Task: estimate the PBEsol result for Mo_Al substitution at the Σ3 (112)[1-10] STGB in CsCl-type NiAl (1.24 solute atoms per nm²) (remark: not checked against measurements).
Answer: segregation energy relative to the equivalent site in bulk NiAl (negative if bound), most stable site -0.23 eV